Calculated properties

## TiTaBa$_{2}$O$_{6}$ [P4/mmm]
GGA-PBEsol results
calculated E$_{g}$: 0.00 eV

## BiNb [I4$_{1}$md], (001) in-plane biaxial strain of +1.6%, no out-of-plane cell relaxation
HSE06 results
remark: doubtful: the step to a band edge, which was taken from another method's bands, may not hold here
calculated E$_{g}$: 0.00 eV

## CdLi$_{2}$SiO$_{4}$ [C2/m]
GLLB-SC results
calculated E$_{g}$: 4.56 eV

## InGa5N6 [Cm]
GGA-PBE results
calculated E$_{g}$: 1.10 eV

## Mo$_{2}$W$_{2}$NbTa [Amm2], +2% axial strain in the [010] direction
GGA-PBE results
calculated E$_{g}$: 0.00 eV

## CaNa$_{2}$OF$_{2}$ [P4/mmm]
HSE06@PBE results
calculated E$_{g}$: 3.79 eV

## HfO$_{2}$ [P4$_{2}$/nmc], +1% axial strain in the [001] direction
GW (G0W0@PBE) results
calculated E$_{g}$: 6.27 eV
experimental value: unstrained HfO2 (monoclinic, P21/c): band gap 5.7 eV

## Bi$_{3}$SbSe$_{6}$, sheet
HSE06@PBE results
calculated E$_{g}$: 1.20 eV